{"formula": "As-doped InP (F-43m, 6.25% of P sites substituted, 1.2×10²¹ cm⁻³)", "case": "periodic array of neutral dopants, at the undoped r2SCAN+rVV10 lattice, no spin-orbit coupling", "xc": "TASK on r²SCAN geometries", "remark": "not checked against measurements", "band velocity relative to the undoped band's (corrected for the array's band folding, conduction band, at the level that one electron per dopant would reach)": 1.01, "spectral weight kept by the unfolded band (conduction band, at the level that one electron per dopant would reach) [%]": 99, "share of the band on As (conduction band, at the level that one electron per dopant would reach) [%]": 2.4, "share of the band on the replaced atom before doping (conduction band, at the level that one electron per dopant would reach) [%]": 2.9}
{"formula": "tin-doped GaP (F-43m) with a dopant concentration of 3.9×10²⁰ atoms/cm³ (1.56% of the gallium replaced)", "case": "periodic array of neutral dopants, at the undoped r2SCAN lattice, no spin-orbit coupling", "xc": "DFT-r2SCAN", "remark": "not checked against measurements", "band velocity relative to the undoped band's (corrected for the array's band folding, at the Fermi surface)": 0.97, "spectral weight kept by the unfolded band (at the Fermi surface) [%]": 90, "share of the band on Sn (at the Fermi surface) [%]": 6.0, "share of the band on the replaced atom before doping (at the Fermi surface) [%]": 1.0}
{"formula": "Zn2SnO4 (P4122):Si_Sn 12.5%, 1.5×10²¹ cm⁻³", "case": "periodic array of neutral dopants, at the undoped r2SCAN lattice, no spin-orbit coupling", "xc": "HSE06 on r²SCAN geometries", "remark": "not checked against measurements", "band velocity relative to the undoped band's (corrected for the array's band folding, conduction band, at the level that one electron per dopant would reach)": 0.99, "spectral weight kept by the unfolded band (conduction band, at the level that one electron per dopant would reach) [%]": 97, "share of the band on Si (conduction band, at the level that one electron per dopant would reach) [%]": 0.6, "share of the band on the replaced atom before doping (conduction band, at the level that one electron per dopant would reach) [%]": 3.0}
{"formula": "fluorine-doped GeO2 in the rutile (P42/mnm) structure (F on 1.04% of O sites, 7.5×10²⁰ F atoms per cm³)", "case": "periodic array of neutral dopants, at the undoped r2SCAN lattice, no spin-orbit coupling", "xc": "LAK on r²SCAN geometries", "remark": "not checked against measurements", "band velocity relative to the undoped band's (corrected for the array's band folding, at the Fermi surface)": 0.99, "spectral weight kept by the unfolded band (at the Fermi surface) [%]": 98, "share of the band on F (at the Fermi surface) [%]": 0.4, "share of the band on the replaced atom before doping (at the Fermi surface) [%]": 0.4}
{"formula": "Ge-doped AlAs (F-43m, 6.25% of As sites substituted, 1.4×10²¹ cm⁻³)", "case": "periodic array of neutral dopants, at the undoped r2SCAN lattice, no spin-orbit coupling", "xc": "LAK on r²SCAN geometries", "remark": "not checked against measurements; the mass is rough, as the band is strongly mixed", "band velocity relative to the undoped band's (corrected for the array's band folding, at the Fermi surface)": 1.03}
{"formula": "beryllium-doped AlAs (F-43m) with a dopant concentration of 3.4×10²⁰ atoms/cm³ (1.56% of the aluminum replaced)", "case": "periodic array of neutral dopants, at the undoped r2SCAN lattice, no spin-orbit coupling", "xc": "DFT-r2SCAN", "remark": "not checked against measurements", "band velocity relative to the undoped band's (corrected for the array's band folding, at the Fermi surface)": 0.98, "spectral weight kept by the unfolded band (at the Fermi surface) [%]": 95, "share of the band on Be (at the Fermi surface) [%]": 0.8, "share of the band on the replaced atom before doping (at the Fermi surface) [%]": 0.3}
{"formula": "GaSb (F-43m) with In on 3.12% of the Ga sites (5.5×10²⁰ cm⁻³)", "case": "periodic array of neutral dopants, at the undoped r2SCAN+rVV10 lattice, no spin-orbit coupling", "xc": "TASK on r²SCAN geometries", "remark": "not checked against measurements", "band velocity relative to the undoped band's (corrected for the array's band folding, conduction band, at the level that one electron per dopant would reach)": 1, "spectral weight kept by the unfolded band (conduction band, at the level that one electron per dopant would reach) [%]": 98, "share of the band on In (conduction band, at the level that one electron per dopant would reach) [%]": 0.7, "share of the band on the replaced atom before doping (conduction band, at the level that one electron per dopant would reach) [%]": 1.5}
{"formula": "anatase TiO2 (I41/amd) with Ce on 6.25% of the Ti sites (1.8×10²¹ cm⁻³)", "case": "periodic array of neutral dopants, at the undoped r2SCAN lattice, no spin-orbit coupling", "xc": "HSE06 on r²SCAN geometries", "remark": "not checked against measurements", "band velocity relative to the undoped band's (corrected for the array's band folding, conduction band, at the level that one electron per dopant would reach)": 0.97, "spectral weight kept by the unfolded band (conduction band, at the level that one electron per dopant would reach) [%]": 85, "share of the band on Ce (conduction band, at the level that one electron per dopant would reach) [%]": 6.1, "share of the band on the replaced atom before doping (conduction band, at the level that one electron per dopant would reach) [%]": 6.0}